First-principles data

Task: estimate the LDA result for ZrSnS₄(110) surface (#74) (film 7.6 angstroms in thickness).
Answer: ionization energy 6.3 eV

Task: estimate the PET-MAD-S 1.6 (machine-learned potential) result for SnSi₅Ge₅C (#6).
Answer: longitudinal speed of sound in a polycrystal 5.766 km/s, transverse speed of sound in a polycrystal 3.305 km/s and elastic Debye temperature 401.1 K

Q: What does r²SCAN+rVV10 give for W₂MoS₃Se₃ (#8)?
A: The hole mass (harmonic mean over directions) is 0.766 m_e.

Task: estimate the PBE result for a (001)-cut slab of NiS (approximately 14 Å thick).
Answer: work function 5.2 eV

Q: What does PET-OMat-S (machine-learned potential) give for a (0001) slab of lonsdaleite (C) (H-terminated 12.5 Å slab)?
A: The surface energy relative to the bulk and H2 molecules is -1.127 J/m².

Task: estimate the PBEsol result for TiMo (#65).
Answer: volume 15 Å³ per atom

Task: estimate the PBEsol result for VMo2GeSi5 (Cm).
Answer: density of states within about 0.2 eV of the Fermi level 0.347 states/eV per atom

Task: estimate the r²SCAN result for a neutral Mo vacancy (V(Mo)) (site 1 of 4) in ordered MoS₁.₂₅Te₀.₇₅ (#156) (36-atom supercell, referenced to the pure elements) (remark: doubtful: it includes the strain energy of another functional's geometry).
Answer: formation energy 4.0 eV

Task: estimate the PBE result for Al on the Si site (Al(Si)) (site 1 of 2) in ordered SnGe₀.₅Si₁.₅N₄ (#5) (1 out of 6).
Answer: calculated widest gap near the Fermi level 1.496 eV and calculated gap between filled and empty levels 0.000 eV

Q: What does PET-OMat-S (machine-learned potential) give for Hf₄TiCrN₆ (#65)?
A: The bulk modulus is 245 GPa.

Task: estimate the EAM (force field) result for the (11-20) surface of CoAg (P-6m2) (5.3 Å film).
Answer: surface energy 1.3 J/m²

Q: What does PBE give for the (100) surface of Si2CGe (Pmn21) (8.4 Å film)?
A: The calculated band gap is 0.4 eV.

Task: estimate the PBE+rVV10L result for a two-dimensional structure of AlCl₃ (#12) (2 layers thick).
Answer: ionization energy 7.8 eV

Task: estimate the PBE result for ordered PbS₀.₂Se₀.₈(010) surface (#71) (film 9.3 angstroms in thickness).
Answer: electron affinity 3.7 eV

Q: What does PBEsol give for C40 TaGe₂?
A: The density of states within about 0.4 eV of the Fermi level is 0.321 states/eV per atom.

Task: estimate the PBEsol result for a two-dimensional structure of ordered In₀.₅Ga₀.₅S₀.₅Te₀.₅.
Answer: mean in-plane Young's modulus of the sheet 58.10 N/m

Q: What does PBE give for the (11-20) surface of MgCdTe2 (R3m) (9.3 Å film)?
A: The mean distance to the nearest neighbour is 2.785 Å, the distance between the film's outermost nuclei is 7.502 Å and the shortest distance between two atoms is 2.761 Å.

Task: estimate the r²SCAN result for Ni on the vanadium site (Ni(V)) in VWN₂ (#44) (1 out of 8).
Answer: substitution energy 2.5 eV

Q: What does PBE give for CsCl-type RuAl(110) surface (film 8.4 angstroms in thickness) (remark: doubtful: it includes the strain energy of another functional's geometry)?
A: The surface energy is 2.2 J/m².

Q: What does r²SCAN give for TiSi2-type TiGe₂(100) surface (film 5.0 angstroms in thickness)?
A: The work function is 4.0 eV.

Task: estimate the PBEsol result for ordered Hf₀.₅Ti₀.₅C(101̄0) surface (#166) (film 3.7 angstroms in thickness).
Answer: ionization energy 4.0 eV

Task: estimate the SevenNet-0 (machine-learned potential) result for MgCd2In2SiO8 (Cm).
Answer: elastic Debye temperature 364.9 K

Q: What does PBE give for ordered In₀.₅Ga₁.₅O₃ (#146)?
A: The formation energy is -1.7 eV per atom.

Task: estimate the PBEsol result for Rh₃Si₂(0001) surface (#164) (film 15.1 angstroms in thickness).
Answer: mean distance to the nearest neighbour 2.392 Å, distance between the film's outermost nuclei 13.10 Å and shortest distance between two atoms 2.346 Å